Simulation summary

When the (100) facet of Ni2Zn3Si [Fd-3m] is calculated with RPBE, the RPBE-calculated hydrogen adsorption energy ΔE_H* is -0.27 eV, the adsorption energy of CH3 calculated with the RPBE functional is 0.95 eV and the difference in adsorption energy (H minus CH3) calculated with the RPBE functional is -1.22 eV. We ran RPBE on the (2-1-16) surface of Ti2Te3 [R-3] and found that its RPBE-calculated hydrogen adsorption energy ΔE_H* is 0.14 eV. When the (001) facet of IrSiTe [Pbca] is calculated with RPBE, the RPBE-calculated hydrogen adsorption energy ΔE_H* is 0.20 eV. When the (100) facet of NiIrSn3 [Pnma] is calculated with RPBE, the RPBE-calculated hydrogen adsorption energy ΔE_H* is -0.14 eV.